Relaxed structures from a DFT study of Hf on Mo's site beside an adatom of H in free-standing monolayer 2H-MoTe2

They can include metastable forms and reference structures, such as a clean host or a free molecule. Learned potentials proposed many of the starting structures, and made any amorphous part.

A slab (HHfMo35Te72, charge +1, net moment 2 μB), relaxed in r2SCAN+rVV10:
109
Lattice="21.2375 0 0 -10.6187 18.3922 0 0 0 20" pbc="T T F"
Te 7.08 2.042 8.143
Te 10.618 2.042 8.121
Te 14.156 2.038 8.127
Te 0.004 2.134 8.129
Te -1.776 5.145 8.11
Te 1.783 5.132 8.132
Te 5.312 5.103 8.14
Te 8.85 5.104 8.131
Te 12.389 5.104 8.131
Te 15.929 5.106 8.127
Te -3.544 8.178 8.129
Te 0.002 8.175 8.137
Te 3.545 8.175 8.129
Te 7.082 8.167 8.127
Te 10.62 8.169 8.129
Te 14.156 8.169 8.12
Te -5.307 11.232 8.129
Te -1.769 11.238 8.123
Te 1.765 11.237 8.123
Te 5.306 11.227 8.126
Te 8.851 11.233 8.138
Te 12.387 11.233 8.14
Te -7.067 14.284 8.145
Te -3.541 14.302 8.146
Te -0.003 14.298 8.122
Te 3.534 14.295 8.135
Te 7.06 14.276 8.129
Te -8.756 17.316 8.118
Te 8.77 17.318 8.13
Te -5.284 17.365 8.143
Te -1.764 17.366 8.13
Te 1.76 17.366 8.129
Te 5.269 17.351 8.107
Te 3.534 2.031 8.183
Te 17.709 2.033 8.169
Te 10.623 14.31 8.175
Mo 10.616 0.006 9.925
Mo 5.319 3.068 9.948
Mo 8.86 3.06 9.929
Mo 12.385 3.053 9.923
Mo 15.914 3.069 9.929
Mo -1.784 3.167 9.944
Mo -3.537 6.133 9.926
Mo -0.005 6.128 9.935
Mo 3.545 6.143 9.935
Mo 7.083 6.13 9.929
Mo 10.618 6.127 9.924
Mo 14.164 6.133 9.923
Mo -1.773 9.202 9.924
Mo 1.777 9.202 9.925
Mo 5.314 9.19 9.926
Mo 8.848 9.186 9.927
Mo 12.395 9.184 9.927
Mo 15.918 9.19 9.924
Mo -7.067 12.239 9.937
Mo -3.534 12.247 9.928
Mo 3.535 12.245 9.924
Mo 7.067 12.245 9.931
Mo 10.618 12.248 9.944
Mo -0.003 12.258 9.923
Mo -5.309 15.324 9.947
Mo -1.757 15.322 9.929
Mo 1.758 15.319 9.923
Mo 5.304 15.326 9.932
Mo 6.979 18.346 9.942
Mo -3.517 18.385 9.939
Mo 3.534 18.382 9.925
Mo 1.795 3.136 9.961
Mo -8.806 15.278 9.974
Mo 8.8 15.262 9.954
Hf -10.581 18.373 9.975
Mo -7.012 18.368 9.977
Te 7.098 2.045 11.733
Te 10.624 2.042 11.729
Te 14.15 2.039 11.723
Te 17.693 2.04 11.708
Te 3.551 2.053 11.746
Te 5.319 5.119 11.733
Te 8.855 5.107 11.723
Te 12.39 5.104 11.714
Te 15.924 5.111 11.724
Te -3.545 8.181 11.718
Te 0.001 8.186 11.719
Te 3.545 8.186 11.728
Te 7.082 8.17 11.726
Te 10.62 8.165 11.722
Te 14.158 8.165 11.727
Te -5.297 11.219 11.729
Te -1.765 11.236 11.727
Te 1.765 11.239 11.724
Te 5.299 11.225 11.727
Te 8.841 11.221 11.729
Te 12.391 11.217 11.73
Te -3.523 14.291 11.725
Te 0.002 14.295 11.727
Te 3.527 14.291 11.717
Te 7.039 14.26 11.748
Te 10.61 14.284 11.744
Te -1.747 17.362 11.73
Te 1.759 17.364 11.718
Te -0.006 2.213 11.789
Te -1.787 5.167 11.76
Te 1.787 5.163 11.754
Te -7.038 14.243 11.76
Te 5.248 17.349 11.758
Te 8.708 17.29 11.779
Te -5.234 17.357 11.765
Te -8.63 17.24 11.857
H -10.246 18.291 11.893

A slab (HHfMo35Te72, charge +1), relaxed in r2SCAN+rVV10:
109
Lattice="21.2375 0 0 -10.6187 18.3922 0 0 0 20" pbc="T T F"
Te 7.09 2.044 8.135
Te 10.619 2.044 8.12
Te 14.167 2.041 8.125
Te 0.008 2.134 8.139
Te 5.317 5.103 8.145
Te 8.855 5.109 8.125
Te 12.394 5.105 8.131
Te 15.935 5.104 8.123
Te -1.772 5.154 8.098
Te -3.537 8.176 8.132
Te 0.007 8.179 8.132
Te 3.549 8.18 8.119
Te 7.085 8.168 8.13
Te 10.622 8.168 8.125
Te 14.16 8.171 8.122
Te -5.301 11.232 8.125
Te -1.766 11.242 8.118
Te 1.772 11.235 8.125
Te 5.308 11.225 8.117
Te 8.859 11.234 8.142
Te 12.394 11.227 8.132
Te -3.535 14.301 8.13
Te -0.003 14.299 8.117
Te 3.539 14.296 8.131
Te 7.068 14.276 8.137
Te -8.777 17.324 8.102
Te 5.269 17.348 8.09
Te 8.771 17.316 8.136
Te -1.762 17.366 8.123
Te 1.767 17.367 8.127
Te 3.549 2.039 8.158
Te 17.73 2.026 8.177
Te 1.787 5.127 8.153
Te -7.072 14.284 8.154
Te 10.628 14.303 8.166
Te -5.299 17.376 8.166
Mo 7.116 0.006 9.935
Mo 10.62 0.004 9.919
Mo 12.391 3.05 9.919
Mo 5.326 3.054 9.945
Mo 8.86 3.071 9.926
Mo 15.928 3.069 9.927
Mo -1.761 3.19 9.944
Mo -3.531 6.121 9.925
Mo -0.02 6.139 9.934
Mo 7.092 6.127 9.928
Mo 10.622 6.128 9.923
Mo 14.173 6.132 9.921
Mo 3.557 6.164 9.934
Mo -1.763 9.209 9.922
Mo 1.782 9.194 9.924
Mo 5.311 9.194 9.925
Mo 8.855 9.186 9.927
Mo 12.391 9.182 9.926
Mo 15.926 9.191 9.922
Mo 3.546 12.248 9.92
Mo 7.059 12.233 9.929
Mo 10.639 12.248 9.943
Mo 14.17 12.228 9.934
Mo -3.53 12.254 9.924
Mo 0 12.261 9.919
Mo -5.29 15.307 9.941
Mo -1.761 15.323 9.923
Mo 1.759 15.317 9.917
Mo 5.304 15.339 9.927
Mo 6.966 18.324 9.941
Mo 3.55 18.383 9.921
Mo 3.549 0.012 9.972
Mo 1.826 3.095 9.959
Mo -8.829 15.306 9.969
Mo 8.826 15.254 9.956
Hf -10.575 18.361 9.988
Te 7.108 2.046 11.735
Te 10.625 2.042 11.722
Te 14.16 2.04 11.718
Te 17.712 2.033 11.697
Te 5.324 5.117 11.726
Te 8.861 5.11 11.726
Te 12.396 5.103 11.71
Te 15.93 5.109 11.724
Te 1.79 5.155 11.731
Te -3.537 8.179 11.712
Te 0.005 8.191 11.721
Te 3.548 8.191 11.735
Te 7.084 8.17 11.722
Te 10.622 8.164 11.724
Te 14.162 8.167 11.723
Te -5.291 11.222 11.726
Te -1.761 11.242 11.724
Te 1.77 11.24 11.715
Te 5.299 11.223 11.731
Te 8.849 11.224 11.722
Te 12.4 11.212 11.734
Te -7.044 14.248 11.74
Te -3.517 14.292 11.729
Te 0.002 14.298 11.721
Te 3.529 14.293 11.711
Te 7.041 14.256 11.737
Te -5.253 17.368 11.732
Te -1.746 17.362 11.727
Te 1.764 17.365 11.709
Te 3.567 2.061 11.764
Te -0.003 2.203 11.783
Te -1.783 5.176 11.769
Te 10.618 14.276 11.751
Te 5.24 17.344 11.768
Te 8.686 17.276 11.787
Te -8.65 17.253 11.863
H -10.393 18.104 11.91

A slab (HHfMo35Te72, charge +1, net moment 2 μB), relaxed in r2SCAN+rVV10:
109
Lattice="21.2375 0 0 -10.6187 18.3922 0 0 0 20" pbc="T T F"
Te 3.547 2.048 7.527
Te 7.087 2.045 7.532
Te 10.611 2.046 7.528
Te 14.146 2.04 7.538
Te 17.693 2.068 7.538
Te 0 2.185 7.451
Te 1.789 5.144 7.53
Te 5.316 5.114 7.532
Te 8.848 5.109 7.527
Te 12.381 5.108 7.534
Te 15.917 5.119 7.53
Te -1.784 5.166 7.507
Te -3.543 8.188 7.532
Te 0.004 8.189 7.534
Te 3.542 8.187 7.522
Te 7.078 8.167 7.53
Te 10.614 8.169 7.535
Te 14.155 8.173 7.523
Te -5.3 11.23 7.533
Te -1.764 11.243 7.528
Te 1.768 11.242 7.53
Te 5.302 11.223 7.532
Te 8.84 11.231 7.54
Te 12.392 11.225 7.532
Te -7.036 14.263 7.507
Te -3.525 14.301 7.535
Te 0.001 14.302 7.529
Te 7.035 14.255 7.485
Te 10.638 14.288 7.539
Te -8.726 17.299 7.451
Te -5.27 17.369 7.531
Te -1.758 17.366 7.522
Te 1.752 17.372 7.532
Te 5.245 17.356 7.484
Te 3.537 14.303 7.553
Te 8.784 17.333 7.633
Mo 3.59 0.008 9.323
Mo 10.61 0.004 9.329
Mo 17.49 0.02 9.333
Hf 0.198 0.113 9.317
Mo 1.801 3.104 9.322
Mo 5.312 3.067 9.325
Mo 8.852 3.072 9.328
Mo 12.378 3.06 9.329
Mo 15.916 3.077 9.328
Mo -1.788 3.163 9.323
Mo -3.546 6.143 9.327
Mo -0.01 6.141 9.325
Mo 7.087 6.13 9.328
Mo 10.611 6.126 9.328
Mo 14.153 6.141 9.327
Mo 3.554 6.163 9.326
Mo -1.769 9.208 9.329
Mo 1.779 9.204 9.329
Mo 5.309 9.187 9.33
Mo 8.839 9.19 9.33
Mo 12.395 9.186 9.328
Mo 15.917 9.19 9.328
Mo 3.54 12.245 9.331
Mo 10.623 12.246 9.33
Mo -7.071 12.25 9.328
Mo -3.529 12.255 9.329
Mo 0.002 12.262 9.33
Mo 7.057 12.265 9.333
Mo 8.762 15.138 9.333
Mo -8.773 15.261 9.324
Mo -5.307 15.313 9.326
Mo -1.757 15.331 9.329
Mo 1.755 15.334 9.33
Mo 5.339 15.344 9.331
Mo -3.505 18.387 9.326
Mo 3.532 18.372 9.332
Te 8.773 17.326 10.891
Te 3.545 2.047 11.118
Te 7.084 2.045 11.121
Te 10.61 2.046 11.129
Te 14.144 2.044 11.121
Te 17.693 2.084 11.115
Te 1.788 5.141 11.118
Te 5.314 5.112 11.121
Te 8.848 5.108 11.13
Te 12.382 5.109 11.122
Te 15.916 5.122 11.124
Te -1.783 5.164 11.142
Te -3.544 8.186 11.123
Te 0.004 8.185 11.121
Te 3.541 8.183 11.135
Te 7.077 8.165 11.129
Te 10.616 8.168 11.123
Te 14.155 8.172 11.133
Te -5.301 11.23 11.124
Te -1.765 11.242 11.131
Te 1.767 11.24 11.131
Te 5.298 11.218 11.13
Te 8.842 11.227 11.122
Te 12.395 11.223 11.125
Te -7.037 14.266 11.144
Te -3.528 14.302 11.121
Te -0.001 14.302 11.131
Te 3.534 14.302 11.109
Te 10.65 14.282 11.116
Te -5.272 17.371 11.119
Te -1.761 17.367 11.135
Te 1.746 17.372 11.129
Te 0.003 2.186 11.191
Te 7.026 14.248 11.179
Te -8.724 17.301 11.192
Te 5.232 17.353 11.179
H 8.518 17.175 12.549

A slab (HHfMo35Te72, charge +1), relaxed in HSE06:
109
Lattice="21.0747 0 0 -10.5374 18.2512 0 0 0 20" pbc="T T F"
Te 10.534 2.031 8.139
Te 14.044 2.026 8.137
Te 0.004 2.145 8.119
Te -1.764 5.119 8.118
Te 8.783 5.07 8.146
Te 12.294 5.071 8.147
Te 15.804 5.079 8.142
Te 3.517 8.12 8.144
Te 7.027 8.106 8.146
Te 14.047 8.113 8.139
Te 5.263 11.141 8.148
Te -1.758 11.157 8.145
Te 1.75 11.153 8.145
Te -7 14.172 8.142
Te -0.006 14.191 8.145
Te 6.988 14.157 8.116
Te -8.669 17.173 8.129
Te -1.747 17.236 8.143
Te 1.743 17.235 8.14
Te 5.219 17.216 8.103
Te 8.693 17.179 8.149
Te 3.511 2.021 8.2
Te 7.029 2.03 8.16
Te 17.569 2.029 8.176
Te 1.771 5.098 8.159
Te 5.273 5.069 8.162
Te -3.518 8.123 8.153
Te 0.002 8.12 8.159
Te 10.538 8.111 8.153
Te 8.779 11.147 8.151
Te -5.269 11.152 8.16
Te 12.297 11.15 8.16
Te -3.514 14.197 8.171
Te 3.504 14.188 8.152
Te 10.541 14.195 8.19
Te -5.239 17.235 8.166
Mo 10.537 0.006 9.932
Mo 8.791 3.046 9.938
Mo 12.292 3.033 9.929
Mo 15.788 3.052 9.93
Mo -1.773 3.158 9.945
Mo -3.51 6.088 9.937
Mo -0.013 6.087 9.946
Mo 3.521 6.113 9.946
Mo 7.035 6.086 9.941
Mo 10.537 6.081 9.935
Mo 14.053 6.094 9.933
Mo -1.759 9.14 9.94
Mo 1.766 9.134 9.94
Mo 5.273 9.119 9.938
Mo 8.774 9.125 9.94
Mo 12.304 9.12 9.941
Mo 15.791 9.12 9.94
Mo -3.505 12.159 9.946
Mo -0.004 12.167 9.938
Mo 3.507 12.157 9.935
Mo 7.014 12.166 9.938
Mo 8.691 15.114 9.947
Mo -1.745 15.215 9.942
Mo 1.746 15.209 9.932
Mo 5.276 15.212 9.933
Mo -3.479 18.246 9.948
Mo 3.509 18.239 9.927
Mo 6.895 18.212 9.934
Hf 0.068 0.025 9.963
Mo 5.281 3.045 9.959
Mo 1.783 3.104 9.971
Mo 10.533 12.149 9.95
Mo -7.022 12.171 9.954
Mo -8.707 15.135 9.975
Mo -5.278 15.206 9.961
Mo -6.951 18.238 9.988
Te 7.048 2.033 11.735
Te 10.543 2.031 11.726
Te 14.042 2.023 11.718
Te 17.554 2.028 11.696
Te 1.775 5.127 11.749
Te 5.28 5.084 11.734
Te 8.789 5.071 11.729
Te 12.295 5.066 11.717
Te 15.799 5.075 11.723
Te -3.518 8.121 11.724
Te 0.002 8.127 11.725
Te 3.519 8.13 11.738
Te 7.027 8.108 11.732
Te 10.537 8.106 11.723
Te 14.047 8.105 11.737
Te -5.26 11.139 11.733
Te 5.26 11.143 11.726
Te 8.768 11.141 11.734
Te 12.293 11.137 11.736
Te -1.751 11.155 11.738
Te 1.753 11.157 11.73
Te -3.495 14.19 11.731
Te 0.003 14.192 11.73
Te 3.502 14.19 11.714
Te 10.52 14.182 11.726
Te -1.728 17.236 11.737
Te 1.748 17.237 11.719
Te 8.642 17.161 11.743
Te 3.53 2.045 11.751
Te -0.006 2.217 11.806
Te -1.776 5.132 11.767
Te -6.977 14.14 11.789
Te 6.973 14.152 11.762
Te -5.186 17.233 11.765
Te 5.206 17.217 11.757
Te -8.544 17.109 11.864
H -10.053 18.241 11.897

A slab (HHfMo35Te72, net moment 1 μB), relaxed in HSE06:
109
Lattice="21.0747 0 0 -10.5374 18.2512 0 0 0 20" pbc="T T F"
Te 7.027 2.029 8.139
Te 10.533 2.029 8.125
Te 14.047 2.023 8.124
Te 0.004 2.127 8.129
Te -1.763 5.126 8.092
Te 1.767 5.094 8.144
Te 5.269 5.066 8.145
Te 8.781 5.071 8.127
Te 12.294 5.068 8.13
Te 15.807 5.073 8.124
Te -3.516 8.123 8.128
Te 0.002 8.123 8.132
Te 3.515 8.121 8.121
Te 7.025 8.11 8.132
Te 10.535 8.11 8.128
Te 14.046 8.113 8.125
Te 5.261 11.144 8.123
Te 12.292 11.15 8.14
Te -5.267 11.152 8.129
Te -1.76 11.16 8.124
Te 1.751 11.155 8.127
Te 8.784 11.154 8.145
Te -3.518 14.198 8.142
Te -0.008 14.194 8.125
Te 3.504 14.187 8.134
Te 7.006 14.17 8.141
Te -8.691 17.183 8.098
Te -1.756 17.235 8.128
Te 1.744 17.234 8.129
Te 5.216 17.214 8.092
Te 8.691 17.18 8.128
Te 3.512 2.019 8.167
Te 17.58 2.017 8.181
Te -7.022 14.18 8.159
Te 10.544 14.202 8.176
Te -5.259 17.243 8.164
Mo 7.056 0.004 9.931
Mo 10.532 0.002 9.915
Mo 5.277 3.035 9.937
Mo 8.786 3.048 9.919
Mo 12.292 3.032 9.912
Mo 1.804 3.093 9.947
Mo 15.786 3.053 9.916
Mo -1.756 3.182 9.929
Mo -3.509 6.092 9.914
Mo -0.021 6.097 9.922
Mo 3.518 6.117 9.924
Mo 7.031 6.084 9.919
Mo 10.536 6.082 9.915
Mo 14.056 6.088 9.912
Mo -1.757 9.139 9.914
Mo 1.763 9.131 9.916
Mo 5.263 9.126 9.917
Mo 8.782 9.119 9.92
Mo 12.292 9.117 9.919
Mo 15.801 9.126 9.915
Mo 6.998 12.145 9.925
Mo 14.061 12.138 9.931
Mo -3.51 12.163 9.921
Mo -0.006 12.169 9.915
Mo 3.509 12.157 9.916
Mo 10.546 12.159 9.939
Mo 8.747 15.14 9.95
Mo -5.261 15.2 9.941
Mo -1.753 15.209 9.921
Mo 1.743 15.203 9.915
Mo 5.249 15.217 9.924
Mo 3.507 18.242 9.915
Mo 6.898 18.182 9.929
Mo 3.543 0.004 9.97
Mo -8.756 15.178 9.971
Hf -10.491 18.215 9.965
Te 3.528 2.048 11.74
Te 7.045 2.035 11.718
Te 10.539 2.029 11.704
Te 14.043 2.025 11.704
Te 17.567 2.026 11.668
Te 1.768 5.121 11.717
Te 5.274 5.082 11.707
Te 8.786 5.073 11.707
Te 12.296 5.067 11.695
Te 15.804 5.076 11.703
Te -3.516 8.122 11.699
Te 0 8.13 11.702
Te 3.514 8.129 11.716
Te 7.023 8.11 11.704
Te 10.536 8.104 11.706
Te 14.049 8.107 11.705
Te -5.255 11.136 11.714
Te 5.252 11.14 11.715
Te 8.772 11.14 11.71
Te 12.297 11.131 11.719
Te -1.754 11.156 11.709
Te 1.75 11.155 11.703
Te -6.99 14.135 11.736
Te -3.498 14.186 11.715
Te -0.003 14.191 11.708
Te 3.495 14.184 11.702
Te 6.982 14.153 11.724
Te 10.529 14.173 11.735
Te -5.205 17.237 11.731
Te -1.737 17.233 11.716
Te 1.743 17.234 11.699
Te -0.007 2.193 11.761
Te -1.774 5.142 11.75
Te 5.195 17.214 11.753
Te 8.623 17.153 11.767
Te -8.552 17.104 11.869
H -10.19 17.971 11.908

A slab (HHfMo35Te72, net moment 1 μB), relaxed in HSE06:
109
Lattice="21.0747 0 0 -10.5374 18.2512 0 0 0 20" pbc="T T F"
Te -1.766 5.133 8.132
Te -8.687 17.178 8.134
Te 3.518 2.02 8.183
Te 7.032 2.028 8.176
Te 10.536 2.028 8.173
Te 14.048 2.018 8.183
Te -0.003 2.137 8.157
Te 1.766 5.097 8.178
Te 5.271 5.07 8.176
Te 8.783 5.07 8.171
Te 12.294 5.066 8.184
Te 15.806 5.07 8.175
Te -3.518 8.124 8.18
Te 0.002 8.126 8.174
Te 3.514 8.12 8.162
Te 7.028 8.112 8.189
Te 10.533 8.112 8.185
Te 14.044 8.113 8.174
Te 5.259 11.141 8.185
Te -5.266 11.152 8.178
Te -1.756 11.159 8.167
Te 1.755 11.157 8.183
Te 8.777 11.156 8.211
Te 12.287 11.155 8.205
Te -7.002 14.174 8.189
Te -3.503 14.192 8.176
Te -0.004 14.193 8.171
Te 3.498 14.187 8.195
Te -5.242 17.237 8.185
Te -1.747 17.234 8.166
Te 1.748 17.236 8.191
Te 5.217 17.208 8.171
Te 8.691 17.164 8.232
Te 17.586 2.011 8.254
Te 7.001 14.171 8.269
Te 10.532 14.21 8.279
Hf 0.066 -0.001 10.009
Mo 3.564 0.007 9.98
Mo 10.527 0.003 9.965
Mo 5.274 3.04 9.963
Mo 8.788 3.047 9.962
Mo 12.291 3.029 9.966
Mo 1.805 3.09 9.969
Mo 15.78 3.057 9.973
Mo -1.74 3.203 9.977
Mo -3.508 6.09 9.964
Mo -0.024 6.102 9.962
Mo 3.521 6.116 9.959
Mo 7.03 6.077 9.963
Mo 10.532 6.081 9.966
Mo 14.058 6.091 9.964
Mo -1.753 9.142 9.96
Mo 1.764 9.126 9.962
Mo 5.253 9.118 9.97
Mo 8.783 9.122 9.983
Mo 12.296 9.111 9.974
Mo 15.797 9.128 9.965
Mo 6.99 12.112 10.009
Mo 10.537 12.147 10.014
Mo -7.004 12.153 9.981
Mo -3.503 12.162 9.964
Mo -0.009 12.171 9.963
Mo 3.507 12.157 9.979
Mo -8.711 15.175 10.008
Mo -5.246 15.199 9.971
Mo -1.747 15.21 9.962
Mo 1.736 15.198 9.973
Mo 5.212 15.217 10.011
Mo -3.481 18.248 9.964
Mo 3.508 18.244 9.985
Mo 6.891 18.177 10.017
Mo 8.738 15.155 10.108
Te 7.033 2.03 11.748
Te 17.575 2.058 11.723
Te 1.768 5.109 11.747
Te 5.269 5.07 11.746
Te 12.294 5.067 11.745
Te -3.514 8.125 11.744
Te 0.001 8.127 11.747
Te 3.526 2.033 11.757
Te 10.532 2.029 11.755
Te 14.039 2.033 11.765
Te 0.009 2.179 11.81
Te 8.781 5.066 11.755
Te 15.805 5.082 11.757
Te -1.765 5.151 11.802
Te 3.505 8.111 11.763
Te 7.018 8.096 11.753
Te 10.539 8.096 11.762
Te 14.054 8.105 11.76
Te -5.249 11.144 11.762
Te 1.739 11.146 11.753
Te 5.227 11.104 11.786
Te 8.775 11.122 11.794
Te 12.32 11.121 11.773
Te -1.755 11.155 11.757
Te 6.866 14.09 11.805
Te 10.67 14.14 11.799
Te -6.958 14.166 11.784
Te -3.493 14.19 11.754
Te -0.016 14.189 11.76
Te 3.452 14.175 11.779
H 8.733 15.175 11.832
Te -5.226 17.238 11.756
Te -1.749 17.233 11.759
Te 1.729 17.236 11.755
Te 5.183 17.223 11.839
Te -8.654 17.194 11.868
Te 8.695 17.326 11.86

A slab (HHfMo35Te72, charge -1), relaxed in r2SCAN+rVV10:
109
Lattice="21.2375 0 0 -10.6187 18.3922 0 0 0 20" pbc="T T F"
Te -0.001 2.134 8.13
Te -8.771 17.321 8.12
Te 8.77 17.32 8.123
Te 3.529 2.041 8.18
Te 7.08 2.044 8.158
Te 10.62 2.043 8.159
Te 14.159 2.043 8.161
Te 17.708 2.041 8.183
Te -1.777 5.139 8.158
Te 1.777 5.14 8.156
Te 5.308 5.11 8.162
Te 8.849 5.109 8.159
Te 12.389 5.109 8.159
Te 15.931 5.109 8.164
Te -3.537 8.184 8.154
Te 0 8.187 8.16
Te 3.538 8.185 8.154
Te 7.077 8.175 8.159
Te 10.619 8.174 8.159
Te 14.161 8.174 8.158
Te -5.299 11.234 8.153
Te -1.765 11.242 8.155
Te 1.767 11.242 8.156
Te 5.3 11.234 8.155
Te 8.849 11.241 8.162
Te 12.388 11.241 8.161
Te -7.059 14.282 8.154
Te -3.53 14.301 8.157
Te 0.001 14.302 8.156
Te 3.532 14.301 8.16
Te 7.058 14.283 8.157
Te 10.618 14.323 8.196
Te -5.287 17.367 8.159
Te -1.761 17.367 8.152
Te 1.764 17.367 8.154
Te 5.29 17.367 8.166
Mo -1.789 3.123 9.962
Mo 1.788 3.125 9.96
Mo 5.316 3.067 9.956
Mo 8.851 3.065 9.951
Mo 12.387 3.065 9.953
Mo 15.922 3.066 9.959
Mo 7.081 6.133 9.952
Mo 10.619 6.13 9.952
Mo 14.157 6.133 9.952
Mo -3.543 6.157 9.954
Mo 0.001 6.154 9.956
Mo 3.544 6.157 9.953
Mo -5.304 9.198 9.951
Mo -1.771 9.206 9.953
Mo 1.771 9.206 9.954
Mo 5.304 9.197 9.952
Mo 8.847 9.194 9.952
Mo 12.391 9.194 9.951
Mo -7.06 12.243 9.952
Mo 7.061 12.243 9.954
Mo -3.531 12.257 9.951
Mo 0 12.262 9.953
Mo 3.532 12.258 9.953
Mo 10.619 12.255 9.96
Mo -8.794 15.286 9.969
Mo -5.293 15.313 9.953
Mo -1.762 15.325 9.951
Mo 1.763 15.325 9.953
Mo 5.294 15.312 9.957
Mo 8.794 15.285 9.972
Mo -7.031 18.38 9.965
Mo -3.514 18.389 9.951
Mo 0 18.387 9.951
Mo 3.514 18.389 9.955
Mo 7.034 18.382 9.97
Hf 10.619 18.374 9.97
Te 7.084 2.044 11.746
Te 10.618 2.042 11.744
Te 14.153 2.045 11.749
Te 3.538 2.05 11.741
Te 17.699 2.052 11.747
Te 5.31 5.113 11.744
Te 8.849 5.109 11.744
Te 12.388 5.11 11.745
Te 15.928 5.115 11.746
Te 0 8.19 11.749
Te 7.078 8.174 11.744
Te 10.619 8.174 11.744
Te 14.16 8.175 11.744
Te -5.297 11.231 11.748
Te -1.766 11.243 11.749
Te 5.297 11.23 11.75
Te 8.846 11.234 11.747
Te 12.394 11.235 11.745
Te -3.526 14.299 11.746
Te 0 14.303 11.748
Te 3.526 14.298 11.749
Te 10.62 14.306 11.743
Te -1.759 17.366 11.749
Te 0.001 2.177 11.793
Te -1.78 5.149 11.756
Te 1.781 5.149 11.755
Te -3.539 8.187 11.752
Te 3.54 8.186 11.752
Te 1.766 11.243 11.75
Te -7.041 14.263 11.76
Te 7.041 14.26 11.764
Te -8.681 17.276 11.824
Te 8.676 17.27 11.832
Te -5.263 17.363 11.751
Te 1.757 17.366 11.751
Te 5.262 17.362 11.755
H 10.586 17.969 11.88

A slab (HHfMo35Te72, charge -1), relaxed in r2SCAN+rVV10:
109
Lattice="21.2375 0 0 -10.6187 18.3922 0 0 0 20" pbc="T T F"
Te -0.004 2.132 8.122
Te -8.765 17.317 8.137
Te 3.531 2.033 8.176
Te 7.08 2.038 8.159
Te 10.619 2.038 8.161
Te 14.158 2.033 8.171
Te 17.709 2.028 8.204
Te -1.778 5.137 8.154
Te 1.775 5.134 8.152
Te 5.307 5.106 8.158
Te 8.848 5.105 8.158
Te 12.388 5.104 8.162
Te 15.93 5.106 8.164
Te -3.54 8.184 8.154
Te 0 8.185 8.156
Te 3.537 8.18 8.151
Te 7.079 8.174 8.168
Te 10.616 8.175 8.168
Te 14.158 8.175 8.16
Te -5.301 11.236 8.161
Te -1.766 11.241 8.154
Te 1.768 11.242 8.163
Te 5.298 11.232 8.172
Te 8.846 11.245 8.185
Te 12.384 11.248 8.182
Te -7.046 14.281 8.161
Te -3.525 14.299 8.158
Te 0 14.302 8.158
Te 3.526 14.301 8.176
Te 7.056 14.288 8.24
Te 8.771 17.312 8.191
Te -5.278 17.362 8.16
Te -1.758 17.364 8.153
Te 1.766 17.365 8.168
Te 5.286 17.357 8.191
Te 10.608 14.338 8.266
Mo 3.542 6.152 9.949
Hf 0.025 0.017 9.989
Mo -1.78 3.136 9.967
Mo 1.79 3.124 9.957
Mo 5.315 3.064 9.951
Mo 8.85 3.062 9.951
Mo 12.385 3.06 9.956
Mo 15.915 3.07 9.963
Mo 7.079 6.126 9.952
Mo 10.616 6.126 9.953
Mo 14.157 6.133 9.952
Mo -3.542 6.155 9.953
Mo -0.001 6.152 9.952
Mo -5.306 9.196 9.953
Mo -1.77 9.206 9.95
Mo 1.771 9.201 9.952
Mo 5.296 9.188 9.958
Mo 8.847 9.195 9.967
Mo 12.392 9.19 9.96
Mo 7.053 12.214 9.992
Mo 10.615 12.241 9.994
Mo -7.055 12.25 9.966
Mo -3.527 12.256 9.953
Mo -0.003 12.261 9.954
Mo 3.527 12.256 9.968
Mo -8.756 15.292 9.989
Mo -5.282 15.312 9.959
Mo -1.76 15.324 9.953
Mo 1.753 15.32 9.964
Mo 5.258 15.317 9.999
Mo -7.015 18.378 9.966
Mo -3.511 18.382 9.953
Mo -0.003 18.385 9.957
Mo 3.517 18.382 9.976
Mo 7.01 18.378 10.006
Mo 8.783 15.303 10.086
Te 3.538 2.044 11.737
Te 7.08 2.04 11.744
Te 10.614 2.041 11.747
Te 5.305 5.106 11.742
Te 8.846 5.103 11.746
Te 12.388 5.107 11.745
Te 15.927 5.119 11.747
Te -3.538 8.185 11.75
Te -0.002 8.185 11.746
Te 7.073 8.161 11.749
Te 14.164 8.169 11.748
Te 14.149 2.048 11.758
Te 17.695 2.078 11.753
Te 0.011 2.171 11.817
Te 1.779 5.142 11.751
Te -1.776 5.153 11.76
Te 3.531 8.171 11.753
Te 10.621 8.163 11.751
Te -5.29 11.229 11.754
Te -1.767 11.238 11.751
Te 1.755 11.232 11.753
Te 5.271 11.197 11.772
Te 8.846 11.214 11.783
Te 12.411 11.22 11.763
Te 6.933 14.202 11.802
Te -7.013 14.274 11.781
Te -3.519 14.297 11.751
Te -0.012 14.298 11.755
Te 3.485 14.288 11.778
Te 10.721 14.275 11.769
H 8.723 15.462 11.814
Te -8.737 17.331 11.829
Te -5.266 17.363 11.757
Te -1.762 17.364 11.755
Te 1.748 17.365 11.762
Te 5.256 17.368 11.799
Te 8.788 17.5 11.878
